Mo_S in free-standing monolayer 2H-MoS₂ under 4% biaxial tensile strain by r2SCAN+rVV10 (remark: not checked against measurements) -> formation energy when neutral (from bcc Mo and α-S) 5.16 eV, formation energy when neutral (Mo-rich) 3.85 eV, formation energy when neutral (S-rich) 7.79 eV
Sn_W-V_S defect pair in a free-standing 2H-WS₂ monolayer by rev-vdW-DF2 (remark: a lower bound, as the guest's own compounds aren't counted; not checked against measurements) -> formation energy when neutral (W-rich, with Sn from α-Sn) 5.76 eV, formation energy when neutral (S-rich, with Sn from α-Sn) 4.51 eV